DFT results

With GGA-PBEsol, we obtain for RuIrO₄ [Pmn2₁, No. 31] (-1.2% biaxial strain in the (001) plane) a strain energy of 3.059 meV/atom and an average in-plane normal stress (+ tensile, − compressive) of -3.811 GPa.

Calculations on CaScSb₂ [I4/mmm, No. 139] (+3.6% biaxial strain in the (001) plane) with PET-OMat-S (machine-learned potential) yield a strain energy of 18.34 meV/atom and an average in-plane normal stress (+ tensile, − compressive) of 2.686 GPa.